{"formula": "ferroelectric LiTaO3", "sg": "R3c", "case": "Ca on Li's site", "xc": "r²SCAN", "distance from the Ca atom to its nearest neighbour, O (charge +1) [Å]": 2.19, "displacement of the Ca atom from the lattice site (charge +1) [Å]": 0.29}
{"formula": "HZO (HfZrO4)", "sg": "P-1", "case": "calcium on the hafnium site, ordered alloy", "xc": "HSE", "remark": "this charge state isn't settled", "distance from the Ca atom to its nearest neighbour, O (charge +2) [Å]": 2.17, "displacement of the Ca atom from the lattice site (charge +2) [Å]": 0.14, "distance from the Ca atom to its nearest neighbour, O (charge +1) [Å]": 2.21, "displacement of the Ca atom from the lattice site (charge +1) [Å]": 0.28, "distance from the Ca atom to its nearest neighbour, O (charge 0) [Å]": 2.21, "displacement of the Ca atom from the lattice site (charge 0) [Å]": 0.16}
{"formula": "MgZnO2", "sg": "Pmc2_1", "case": "calcium on the magnesium site, ordered alloy", "xc": "r²SCAN", "distance from the Ca atom to its nearest neighbour, O (charge +1) [Å]": 2.19, "displacement of the Ca atom from the lattice site (charge +1) [Å]": 0.07, "distance from the Ca atom to its nearest neighbour, O (charge 0) [Å]": 2.20, "displacement of the Ca atom from the lattice site (charge 0) [Å]": 0.04}
{"formula": "hexagonal lanthanum oxide", "sg": "P-3m1", "case": "calcium on the lanthanum site", "xc": "r²SCAN", "distance from the Ca atom to its nearest neighbour, O (charge +1) [Å]": 2.25, "displacement of the Ca atom from the lattice site (charge +1) [Å]": 0.31, "distance from the Ca atom to its nearest neighbour, O (charge -1) [Å]": 2.29, "displacement of the Ca atom from the lattice site (charge -1) [Å]": 0.15}